formula	symmetry	system	theory	remark	result
AsCl₅	C2/m, #12	at 1 GPa	DFT-LDA	doubtful	harmonic mean of the directional hole effective masses 3.315 m_e
Y2TaNbN4O2	Pm	-	LAK	-	harmonic mean of the directional hole effective masses 0.946 m_e
K₂PdHg₂Cl₈ (potassium palladium mercury chloride)	C2/m, #12	-	GGA-PBEsol	-	harmonic mean of the directional hole effective masses 2.583 m_e
ordered Cs₀.₅Rb₁.₅PdH₄	P4̄, #81	at 4 GPa	GGA-PBEsol	doubtful	harmonic mean of the directional hole effective masses 1.818 m_e
C₂Cl₁₆Si₆	P1̄, #2	at 1.5 GPa	GAM	doubtful	harmonic mean of the directional hole effective masses 5.472 m_e
Y3TaO7	Cmcm	+2.25% shear strain between [001] and [100]	r²SCAN	-	harmonic mean of the directional hole effective masses 1.747 m_e; total energy per atom referenced to zero strain 2.155 meV/atom; shear stress τ 2.305 GPa
Ba2LaTaO6	R-3	-	r²SCAN	doubtful: the cell's symmetry or starting geometry may have kept it from a lower structure	harmonic mean of the directional hole effective masses 1.878 m_e
Bi₆TeO₁₂	R3̄, #148	-	HLE16	-	harmonic mean of the directional hole effective masses 1.800 m_e
PbMgSn2SeS3	Cm	on the lattice of PbCdSn2SeS3	GGA-PBEsol	-	harmonic mean of the directional hole effective masses 0.179 m_e
ordered In₀.₁Ga₀.₁Al₀.₈As₀.₄P₀.₆	Pm, #6	+1.5% biaxial strain in the (001) plane, other dimensions held	GLLB-SC	-	harmonic mean of the directional hole effective masses 0.314 m_e
Y6ScAlN8	P2/m	-	r²SCAN	-	harmonic mean of the directional hole effective masses 0.399 m_e
CdSiO₃	P2₁/c, #14	-1% uniaxial strain along [010]	GGA-PBEsol	doubtful	harmonic mean of the directional hole effective masses 5.033 m_e
C₂H₄O₂SSe	Pc, #7	-3% uniaxial strain along [010], other dimensions held	rVV10	-	harmonic mean of the directional hole effective masses 1.471 m_e; total energy per atom referenced to zero strain 1.147 meV/atom; uniaxial stress (tension positive) -1.139 GPa
C₈H₆Te₂	P2₁/c, #14	at 2 GPa	r2SCAN+D3(BJ)	-	harmonic mean of the directional hole effective masses 0.764 m_e
SOI2	P21/m	-	rev-vdW-DF2	doubtful	harmonic mean of the directional hole effective masses 1.502 m_e
C19Cr2Fe3O19Sb2	P-1	-3% uniaxial strain along [010]	r²SCAN	doubtful	harmonic mean of the directional hole effective masses 3.966 m_e
C₃H₁₂TlN	R3m, #160	at 3 GPa	PBEsol+D3(BJ)+SOC	doubtful	harmonic mean of the directional hole effective masses 1.078 m_e
SrCaFeN₂ (strontium calcium iron nitride)	C2/m, #12	-0.75% uniaxial strain along [100]	r²SCAN	-	harmonic mean of the directional hole effective masses 2.071 m_e; largest atomic spin magnetic moment 2.819 Bohr magnetons; total energy per atom referenced to zero strain 0.167 meV/atom; uniaxial stress (tension positive) -0.232 GPa
Kr	Fm-3m	-	r2SCAN+D4	doubtful	harmonic mean of the directional hole effective masses 2.111 m_e
GeSi4C5	P3m1	-	r²SCAN	-	harmonic mean of the directional hole effective masses 0.547 m_e; G_VRH 192.7 GPa; Hill Young's modulus EH 447.5 GPa; elastic constant C11 508.7 GPa; elastic constant C12 101.1 GPa
C₁₆H₂₈N₂S₂Zn	C2, #5	-	rev-vdW-DF2	-	harmonic mean of the directional hole effective masses 2.505 m_e
Na4Li4HfTiO8	P-1	-	vdW-DF2	doubtful	harmonic mean of the directional hole effective masses 1.384 m_e
Y₂ZnPtO₆ (yttrium zinc platinum oxide)	C2/m, #12	-	TASK	-	harmonic mean of the directional hole effective masses 1.607 m_e
Na3Mn2BiO6	C2	+1.5% biaxial strain in the (001) plane	GGA-PBEsol	doubtful	harmonic mean of the directional hole effective masses 1.771 m_e
calcite-type InBO₃	R3̄c, #167	+2% uniaxial strain along [1-100]	GLLB-SC	-	harmonic mean of the directional hole effective masses 1.765 m_e
C₆Br₄O₆Ru₂	C2/m, #12	+1.2% shear strain between [100] and [010]	r2SCAN+D3(BJ)	doubtful	harmonic mean of the directional hole effective masses 5.346 m_e
C₆N₆O₃	P2₁, #4	+2.25% biaxial strain in the (001) plane	r2SCAN+D3(BJ)	doubtful	harmonic mean of the directional hole effective masses 4.777 m_e
C₆H₆In₂I₂Se₄	P1̄, #2	at 1 GPa	r2SCAN+D3(BJ)	doubtful	harmonic mean of the directional hole effective masses 3.379 m_e
Hf₂FePtSb₂ (hafnium iron platinum antimonide)	I4̄2d, #122	+2.4% biaxial strain in the (001) plane	AK13	-	harmonic mean of the directional hole effective masses 0.372 m_e
BaTiO3	Amm2	+1.8% shear strain between [001] and [010]	GLLB-SC	doubtful	harmonic mean of the directional hole effective masses 1.448 m_e
AgSr₂O₂Cl	R3̄m, #166	-	r²SCAN	doubtful	harmonic mean of the directional hole effective masses 5.773 m_e
Ga2B4As3Sb3	P3m1	-	MN15-L	-	harmonic mean of the directional hole effective masses 0.226 m_e